First-principles data

Compound	Symmetry	System	measured	Functional	Index of refraction at 589 nm (excitons included)
tetragonal AlBN₂	P-4m2	-	-	HSE06+BSE	2.134
cubic Mg₂O₄Si	Fd-3m	+3% (110) biaxial strain, out-of-plane dimension fixed	unstrained Mg2O4Si (olivine): refractive index = 1.651 (at 589 nm, mean index)	HSE06+BSE	1.761